DFT results

hcp Ru(0001) (bottom) / NiAl(110) in the CsCl structure (top), bottom-up layer order, 11:6 surface-cell ratio, up to 1.7% applied strain, close-packed rows parallel by LAK + Landauer transport (remark: the same calculation in r2SCAN missed its lab check on sharp joins of pure metals; an idealized interface) → Sharvin-corrected specific resistance 1.30 fΩ m², mean reflection coefficient for electrons arriving from the bottom Ru layer 71.7 %, mean electron reflection probability for incidence from the upper NiAl 53.3 %, area-normalised Landauer conductance, G/A 0.4805 ×10¹⁵ S/m²
Σ5 (210)[001] symmetric tilt grain boundary in bcc W by LAK + Landauer transport (remark: the same calculation in r2SCAN missed its lab check) → Sharvin-corrected specific resistance 1.59 fΩ m², mean reflection coefficient for electrons 54.3 %, area-normalised Landauer conductance, G/A 0.3411 ×10¹⁵ S/m²
Σ21 (4-21)[11-2] symmetric tilt grain boundary in bcc Nb by LAK + Landauer transport (remark: the same calculation in r2SCAN missed its lab check) → Sharvin-corrected specific resistance 0.600 fΩ m², mean reflection coefficient for electrons 52.9 %, area-normalised Landauer conductance, G/A 0.8805 ×10¹⁵ S/m²
L12 Al3Sc(111) / 4 atomic planes of bcc Ta(110) / L12 Al3Sc(111) junction, stack listed bottom to top, 4:15:4 surface unit cells, maximum strain 4%, twist between close-packed rows of successive crystals 22° then 22°, leads aligned by PBEsol + Landauer transport (remark: the same calculation in r2SCAN missed its lab check on sharp joins of pure metals; an idealized interface) → Sharvin-corrected specific resistance 2.41 fΩ m², mean reflection coefficient for electrons 57.2 %, area-normalised Landauer conductance, G/A 0.2373 ×10¹⁵ S/m²
the Σ13 (31-40)[0001] symmetric tilt grain boundary in hcp Ru by LAK + Landauer transport (remark: the same calculation in r2SCAN missed its lab check) → Sharvin-corrected specific resistance 0.694 fΩ m², mean reflection coefficient for electrons 50.2 %, area-normalised Landauer conductance, G/A 0.7246 ×10¹⁵ S/m²
fcc Cu(111) / ≈5 Å melt-quenched a-TiN / fcc Cu(111), lowest-energy of 3 small samples, listed bottom to top, close-packed rows parallel, both leads aligned by r2SCAN + Landauer transport (remark: this method missed its lab check on sharp joins of pure metals; a learned potential made the glass; the film has reacted with the leads) → Sharvin-corrected specific resistance 2.39 fΩ m², mean reflection coefficient for electrons 72.7 %, area-normalised Landauer conductance, G/A 0.3045 ×10¹⁵ S/m²
fcc Au(111) / bcc Mo(110) junction, bottom-up layer order, 14:15 surface-cell ratio, up to 1% applied strain, close-packed rows parallel by PBEsol with spin–orbit coupling + Landauer transport (remark: the same calculation in r2SCAN missed its lab check; an idealized interface) → Sharvin-corrected specific resistance 1.79 fΩ m², mean reflection coefficient for electrons arriving from the bottom Au layer 57.8 %, mean electron reflectance for downward incidence from the upper Mo 70.0 %, area-normalised Landauer conductance, G/A 0.3566 ×10¹⁵ S/m²
the Σ11 (332)[1-10] symmetric tilt grain boundary in fcc Rh by r2SCAN + Landauer transport (remark: this method missed its lab check) → Sharvin-corrected specific resistance 0.321 fΩ m², mean reflection coefficient for electrons 41.8 %, area-normalised Landauer conductance, G/A 1.300 ×10¹⁵ S/m²
Cu(111)/Ru(0001) (fcc/hcp) contact with 6.8 at./nm² of interfacial F, written bottom/top, 13:12 surface unit cells matched, mismatch strain up to 1.4%, each crystal twisted by 16° from the previous one (close-packed rows) by PBEsol + Landauer transport (remark: the same calculation in r2SCAN missed its lab check on sharp joins of pure metals; an idealized interface; a lower structure may exist) → Sharvin-corrected specific resistance 1.69 fΩ m², mean reflection coefficient for electrons arriving from the bottom Cu layer 62.9 %, mean electron reflectance for downward incidence from the upper Ru 76.1 %, area-normalised Landauer conductance, G/A 0.4109 ×10¹⁵ S/m²
Σ15 (5-12)[11-2] symmetric tilt grain boundary in bcc Mo by r2SCAN + Landauer transport (remark: this method missed its lab check) → Sharvin-corrected specific resistance 0.911 fΩ m², mean reflection coefficient for electrons 52.6 %, area-normalised Landauer conductance, G/A 0.5779 ×10¹⁵ S/m²
Σ7 (21-30) twin boundary in WC-type MoP by LAK + Landauer transport (remark: the same calculation in r2SCAN missed its lab check on pure metals' clean boundaries) → Sharvin-corrected specific resistance 2.79 fΩ m², mean reflection coefficient for electrons 62.0 %, area-normalised Landauer conductance, G/A 0.2220 ×10¹⁵ S/m²
Σ83 (119)[1-10] symmetric tilt grain boundary in fcc Ag by LAK + Landauer transport (remark: the same calculation in r2SCAN missed its lab check; may include another fault beside the boundary; a lower structure may exist) → Sharvin-corrected specific resistance 0.0919 fΩ m², mean reflection coefficient for electrons 7.34 %, area-normalised Landauer conductance, G/A 0.7988 ×10¹⁵ S/m²
Σ27 (552)[1-10] symmetric tilt grain boundary in CsCl-type NiAl by LAK + Landauer transport (remark: the same calculation in r2SCAN missed its lab check on pure metals' clean boundaries) → Sharvin-corrected specific resistance 1.07 fΩ m², mean reflection coefficient for electrons 53.0 %, area-normalised Landauer conductance, G/A 0.4942 ×10¹⁵ S/m²
face-centred cubic Cu(111) / Cl / face-centred cubic Cu(111) stack with Cl at 12 × 10¹⁴ cm⁻², stacking from bottom to top, close-packed rows parallel, leads aligned by LAK + Landauer transport (remark: the same calculation in r2SCAN missed its lab check on sharp joins of pure metals; an idealized interface; tunneling, so only an order of magnitude) → Sharvin-corrected specific resistance 200 fΩ m², mean reflection coefficient for electrons 99.6 %, area-normalised Landauer conductance, G/A 0.004973 ×10¹⁵ S/m²
Σ75 (7-51)[11-2] symmetric tilt grain boundary in fcc Ir by r2SCAN + Landauer transport (remark: this method missed its lab check) → Sharvin-corrected specific resistance 0.475 fΩ m², mean reflection coefficient for electrons 49.1 %, area-normalised Landauer conductance, G/A 1.033 ×10¹⁵ S/m²
Ru(0001)/Al(111) interface (hcp/fcc), bottom-to-top order, ≤2.2% strain, close-packed directions aligned by r2SCAN + Landauer transport (remark: this method missed its lab check; an idealized interface) → Sharvin-corrected specific resistance 1.15 fΩ m², mean reflection coefficient for electrons arriving from the bottom Ru layer 66.6 %, mean electron reflectance for downward incidence from the upper Al 61.6 %, area-normalised Landauer conductance, G/A 0.5558 ×10¹⁵ S/m²